Sc2AlGaO6 (R3); rSCAN (remark: doubtful: it includes the strain energy of another functional's geometry); mixing enthalpy with respect to R32 ScGaO3 and R32 ScAlO3 -2.199 meV atom⁻¹